Computed values

PET-MAD-S 1.6 (machine-learned potential) predicts that hexagonal W3Mo2N5 (space group P-6m2, #187) (uniaxial strain ∥ [11-20]: +1.6%, transverse dimensions constant) has an energy difference ΔE with respect to the unstrained lattice of 3.716 meV per atom and a uniaxial tensile stress (negative in compression) of 7.334 GPa.
DFT (PBE) predicts that hexagonal tin carbide (SnC) (space group P6_3mc, #186) (ε_[1-100] = -1.6%, uniaxial) has an energy difference ΔE with respect to the unstrained lattice of 3.010 meV per atom and a uniaxial tensile stress (negative in compression) of -3.581 GPa.
DFT-LDA predicts that tetragonal Ba2TiNbO6 (space group P4/mmm, #123) (ε_[100] = +2%, uniaxial) (remark: doubtful: it includes the strain energy of another functional's geometry) has an energy difference ΔE with respect to the unstrained lattice of 13.05 meV per atom.
r2SCAN meta-GGA predicts that orthorhombic InSc3N4 (space group Pmm2, #25) ((001) plane strained biaxially by +3%) has an energy difference ΔE with respect to the unstrained lattice of 15.53 meV per atom and an average of the two in-plane principal stresses (tension taken as positive) of 5.811 GPa.
DFT (PBEsol) gives orthorhombic Cd4SSe2Te (space group Pmm2, #25) (ε_[010] = -1%, uniaxial) an energy difference ΔE with respect to the unstrained lattice of 0.481 meV per atom and a uniaxial tensile stress (negative in compression) of -0.450 GPa.
MACE-MPA-0 (machine-learned potential) gives trigonal VFeC (space group P3m1, #156) (uniaxial strain ∥ [0001]: +1.6%, transverse dimensions constant) an energy difference ΔE with respect to the unstrained lattice of 2.244 meV per atom and a uniaxial tensile stress (negative in compression) of 4.534 GPa.
DFT-LDA gives matlockite (PbFCl) (space group P4/nmm) (-2% biaxial strain in the (100) plane) an energy difference ΔE with respect to the unstrained lattice of 4.437 meV per atom and an average of the two in-plane principal stresses (tension taken as positive) of -1.910 GPa.
PET-OMat-S (machine-learned potential) predicts that orthorhombic InPtZn (space group Imma, #74) (ε_[001] = +2.4%, uniaxial) has an energy difference ΔE with respect to the unstrained lattice of 2.806 meV per atom and a uniaxial tensile stress (negative in compression) of 1.562 GPa.
DFT (PBEsol) gives a sheet of CdCl2 (+3% uniaxial strain in its plane, at right angles to a shortest lattice vector, other dimensions held) an energy difference ΔE with respect to the unstrained lattice of 2.619 meV per atom and a uniaxial membrane stress (negative in compression) of 0.866 N/m.
PET-OMat-S (machine-learned potential) predicts that tetragonal RuCoPdSi6 (space group I4mm, #107) (+3.6% (110) biaxial strain, out-of-plane dimension fixed) has an energy difference ΔE with respect to the unstrained lattice of 33.86 meV per atom and an average of the two in-plane principal stresses (tension taken as positive) of 9.364 GPa.
DFT (PBE) predicts that monoclinic SnSi4Ge5 (space group Cm, #8) (ε_[001] = +4.5%, uniaxial) has an energy difference ΔE with respect to the unstrained lattice of 19.33 meV per atom and a uniaxial tensile stress (negative in compression) of 5.825 GPa.
r2SCAN meta-GGA predicts that tetragonal Zn4GeSiO8 (space group I-4, #82) (ε_[110] = +1%, uniaxial) has an energy difference ΔE with respect to the unstrained lattice of 0.424 meV per atom and a uniaxial tensile stress (negative in compression) of 1.171 GPa.
r2SCAN meta-GGA predicts that cubic calcium sulfate (CaSO4) (space group F-43m, #216) (ε_[111] = +1%, uniaxial) has an energy difference ΔE with respect to the unstrained lattice of 0.187 meV per atom and a uniaxial tensile stress (negative in compression) of 0.259 GPa.
MACE-MPA-0 (machine-learned potential) predicts that CsSi (space group I41/acd) (+0.75% biaxial strain in the (100) plane) has an energy difference ΔE with respect to the unstrained lattice of 0.341 meV per atom and an average of the two in-plane principal stresses (tension taken as positive) of 0.183 GPa.
DFT (PBEsol) predicts that a 2D sheet of SnGeSSe (biaxial strain ε∥ = +4%) has an energy difference ΔE with respect to the unstrained lattice of 20.95 meV per atom and an average in-plane stress σ2D (+ tensile, − compressive) of 1.775 N/m.
SevenNet-l3i5 (machine-learned potential) predicts that Sc7Cl10 (space group C2/m) (-1% biaxial strain in the (001) plane) has an energy difference ΔE with respect to the unstrained lattice of 0.701 meV per atom and an average of the two in-plane principal stresses (tension taken as positive) of -0.425 GPa.
DFT (PBE) predicts that trigonal MgCd3Zn4O8 (space group P3m1, #156) (+2.25% (0001) biaxial strain, out-of-plane dimension fixed) (remark: doubtful) has an energy difference ΔE with respect to the unstrained lattice of 9.066 meV per atom.
DFT (PBEsol) predicts that a 2D sheet of SnCuO2 (+0.8% uniaxial strain along the shortest lattice vector) has an energy difference ΔE with respect to the unstrained lattice of 0.310 meV per atom and a uniaxial membrane stress (negative in compression) of 0.476 N/m.
MACE-MPA-0 (machine-learned potential) gives orthorhombic TiIrO4 (space group Cmmm, #65) (uniaxial strain ∥ [001]: +2%, transverse dimensions constant) an energy difference ΔE with respect to the unstrained lattice of 4.931 meV per atom and a uniaxial tensile stress (negative in compression) of 7.236 GPa.
DFT (PBEsol) gives cubic Ba2HfZrO6 (space group Fm-3m, #225) ((001) plane strained biaxially by -1%) an energy difference ΔE with respect to the unstrained lattice of 3.759 meV per atom and an average of the two in-plane principal stresses (tension taken as positive) of -3.983 GPa.
r2SCAN meta-GGA gives orthorhombic Sr2HfTiO6 (space group Amm2, #38) (+1.5% [001]/[100] shear strain) an energy difference ΔE with respect to the unstrained lattice of 0.862 meV per atom and a τ_shear of 1.409 GPa.
DFT (PBEsol) gives wurtzite CuCl (space group P63mc) (+3% biaxial strain in the (0001) plane, other dimensions held) an energy difference ΔE with respect to the unstrained lattice of 11.52 meV per atom and an average of the two in-plane principal stresses (tension taken as positive) of 3.370 GPa.
PET-OMAD-S (machine-learned potential) predicts that tetragonal SiGe (space group I-4m2, #119) ((001) plane strained biaxially by -2.4%) has an energy difference ΔE with respect to the unstrained lattice of 10.16 meV per atom and an average of the two in-plane principal stresses (tension taken as positive) of -3.307 GPa.
PET-OMAD-S (machine-learned potential) gives Na2TeO3 (space group Pma2) (+1.5% uniaxial strain along [100], other dimensions held) an energy difference ΔE with respect to the unstrained lattice of 1.011 meV per atom and a uniaxial tensile stress (negative in compression) of 1.374 GPa.
PET-OMat-S (machine-learned potential) gives monoclinic CaFeSi2O6 (space group C2/c, #15) (+2% (100) biaxial strain, out-of-plane dimension fixed) an energy difference ΔE with respect to the unstrained lattice of 6.273 meV per atom and an average of the two in-plane principal stresses (tension taken as positive) of 4.081 GPa.
MACE-MPA-0+D3(BJ) (machine-learned potential) predicts that trigonal TiSn2S5Se (space group P3m1, #156) (ε_[0001] = +2.25%, uniaxial) has an energy difference ΔE with respect to the unstrained lattice of 1.109 meV per atom and a uniaxial tensile stress (negative in compression) of 0.710 GPa.
Stillinger-Weber (force field) predicts that trigonal Cd2SSe (space group P3m1, #156) ((0001) plane strained biaxially by +1.5%) has an energy difference ΔE with respect to the unstrained lattice of 4.479 meV per atom and an average of the two in-plane principal stresses (tension taken as positive) of 1.792 GPa.
DFT (PBE) predicts that monoclinic HfZrTi2O8 (space group Pm, #6) (+1.5% [100]/[010] shear strain) has an energy difference ΔE with respect to the unstrained lattice of 0.257 meV per atom and a τ_shear of 0.289 GPa.
PET-MAD-S 1.6+D3(BJ) (machine-learned potential) gives monoclinic Ta3NbO10 (space group Pm, #6) (+1.5% [100]/[010] shear strain) an energy difference ΔE with respect to the unstrained lattice of 0.552 meV per atom and a τ_shear of 0.853 GPa.
PET-OMat-S (machine-learned potential) gives monoclinic Cr3Se4 (space group C2/m) (+1.6% uniaxial strain along [010]) an energy difference ΔE with respect to the unstrained lattice of 1.370 meV per atom and a uniaxial tensile stress (negative in compression) of 1.318 GPa.
DFT (PBE) gives cubic Ba2SnTiO6 (space group Fm-3m, #225) ((001) plane strained biaxially by -2%) an energy difference ΔE with respect to the unstrained lattice of 11.07 meV per atom and an average of the two in-plane principal stresses (tension taken as positive) of -6.448 GPa.
DFT (PBEsol) predicts that Fe2S3 (space group R-3c) (+3% uniaxial strain along [0001], other dimensions held) has an energy difference ΔE with respect to the unstrained lattice of 7.522 meV per atom and a uniaxial tensile stress (negative in compression) of 6.081 GPa.